First-principles data

(312̄)-oriented Ti₃Nb₂C₅ surface [C2/m]
functional: r2SCAN
surface energy: 1.6 J/m2

(112̄0)-oriented CdHfN₂ surface [P3m1]
functional: r2SCAN
surface energy: 1.5 J/m2

(310)-oriented zircon-type ZrSiO₄ surface
functional: r2SCAN
surface energy: 1.3 J/m2

(202̄5)-oriented Ca₂Rh₃Si surface [R3̄m]
functional: r2SCAN
surface energy: 1.4 J/m2

(001)-oriented Hf₂Cu₂In surface [P4₂/mnm]
functional: r2SCAN
surface energy: 2.0 J/m2

(100)-oriented Ag₃InGa₂Se₆ surface [I4̄]
functional: r2SCAN+rVV10
remark: perhaps lowered by a distortion
surface energy: 0.7 J/m2

Rh2InGa [P4/mmm], (001) surface
functional: r2SCAN
surface energy: 1.5 J/m2

(112̄0)-oriented Pb₂GeTeSe₂ surface [P3m1]
functional: r2SCAN+rVV10
surface energy: 0.5 J/m2

orthorhombic CaZrO3 [Pnma], (100) surface
functional: r2SCAN+rVV10
surface energy: 1.6 J/m2

Hf3HgN [Cmcm], (130) surface
functional: r2SCAN
surface energy: 1.8 J/m2

(111)-oriented Cs₃AcF₆ surface [P2₁/c]
functional: r2SCAN
remark: perhaps lowered by a distortion
surface energy: 0.2 J/m2

(110)-oriented Au₂SnTeS₂ surface [Imm2]
functional: r2SCAN+rVV10
surface energy: 0.3 J/m2

(100)-oriented Sb₂Se₂S surface [Pnma]
functional: r2SCAN+rVV10
surface energy: 0.2 J/m2

(100)-oriented α-SnSe surface [Pnma]
functional: r2SCAN+rVV10
surface energy: 0.3 J/m2

CdZn2Se3 [Cmc21], (310) surface
functional: r2SCAN+rVV10
surface energy: 0.5 J/m2

(102̄)-oriented MnFeSi₂ surface [P2₁]
functional: r2SCAN
surface energy: 1.9 J/m2

MoAl2 [P6222], (0001) surface
functional: r2SCAN
surface energy: 1.9 J/m2

(112̄)-oriented Co₅Ga surface [C2/m]
functional: r2SCAN
surface energy: 2.0 J/m2

Bi3InTa12O36 [Cm], (010) surface
functional: r2SCAN
remark: perhaps lowered by a distortion
surface energy: 0.8 J/m2

Cs2NaSb [P63/mmc], (0001) surface
functional: r2SCAN+rVV10
surface energy: 0.1 J/m2

(100)-oriented Sc₆Pd₇Al₁₆ surface [Fm3̄m]
functional: r2SCAN
surface energy: 1.6 J/m2

(310)-oriented Y₅Bi₄Te surface [I4/m]
functional: r2SCAN+rVV10
surface energy: 0.7 J/m2

Mn2ZnGa [P4/mmm], (111) surface
functional: r2SCAN
surface energy: 1.3 J/m2

(111)-oriented ScPt₆Sb surface [P4/mmm]
functional: r2SCAN+rVV10
surface energy: 1.8 J/m2